crystal & symmetry & system & theory & remark & result & observed \\
\hline
monoclinic Al1 O4 W1 & C2/m & sheared by +4.5% between the [100] and [010] axes & r²SCAN & without LO-TO splitting & ω$_{max}$(Γ) 897 1/cm & - \\
tetragonal Ba2 H2 Se1 & I4/mmm & - & r²SCAN & - & atomic volume 24.3 A^3/atom & - \\
monoclinic Li1 Na3 O4 Sr2 & Cm & -2% equibiaxial strain in (100) & r²SCAN & - & strain energy E$_{s}$ 5.044 meV atom⁻¹; average in-plane normal stress (+ tensile, − compressive) -2.855 GPa & - \\
rhombohedral Ag2 Br6 Ge1 Sn1 & R3 & -1.5% [0001] uniaxial strain & HSE & - & atomic volume 33.4 A^3/atom & - \\
rhombohedral Bi & - & - & r²SCAN & - & a-axis lattice constant 4.535 Å; unit cell dimension c 12.37 Å; density ρ 9.456 g cm⁻³; mean nearest-neighbour (NN) spacing 3.072 Å; shortest Bi–neighbor distance in the first coordination shell 3.072 Å; longest Bi bond length in the first coordination shell 3.631 Å & a = 4.537, c = 11.837 Å (A7, 293 K), density 9.8 g/cm³ (rhombohedral, 298 K) \\
monoclinic Pb1 Rh10 Sn1 & C2/m & - & PET-OMat-S (machine-learned potential) & - & atomic volume 15.3 A^3/atom & - \\
rhombohedral Mg5 Se3 Te2 & R3m & - & GGA-PBEsol & - & enthalpy of formation -1.04 eV/atom & - \\
monoclinic Cd2 Cs2 O1 Se2 & C2/m & - & OFR2 & - & atomic volume 28.6 A^3/atom & - \\
hexagonal Ni2 Te1 Y2 & P$\bar{6}$m2 & - & RPA@r²SCAN & doubtful: it includes the strain energy of another functional's geometry & enthalpy of formation -0.86 eV/atom & - \\
rhombohedral Al1 In6 N7 & R3m & - & GGA-PBEsol & - & second-order elastic constant C$_{44}$ 47.57 GPa; polycrystalline Poisson's ratio ν (Hill average) 0.326; hardness (Vickers, empirical estimate) 8.430 GPa; longitudinal sound speed in the polycrystalline material 5.753 km s⁻¹; isotropic aggregate V$_{S}$ 2.922 km s⁻¹; elastic Debye temperature θ$_{D}$ 397.4 K & - \\
hexagonal Si1 Sn1 & P6$_{3}$mc & - & GGA-PBEsol & without LO-TO splitting & ω$_{max}$(Γ) 343 1/cm & - \\
TiO2-II & Pbcn & +5.4% shear strain between [001] and [100] & PBEsol+U & - & average ε$_{∞}$ 6.633; n$_{avg}$ (long-wavelength limit, mean over directions) 2.575 & unstrained TiO2 (anatase, I41/amd): refractive index 2.52 (powder, pigment); unstrained TiO2 (rutile, P42/mnm): electronic permittivity 7.37 (weighted mean over directions) \\